Simulation summary

HSE06@PBE gives a 2D sheet of O2 Sn1 Zn1 (remark: doubtful) an electron affinity (EA) of 5.0 eV. rev-vdW-DF2 predicts that a 2D sheet of Ge2 S3 Sn2 Te1 (remark: doubtful) has an electron affinity (EA) of 4.4 eV. LDA predicts that a sheet of GeBiSbTe4 (+1% uniaxial strain in its plane, at right angles to a shortest lattice vector) has an electron affinity (EA) of 4.4 eV. r²SCAN predicts that a 2D sheet of PbSe (lead(II) selenide) has an electron affinity (EA) of 2.9 eV.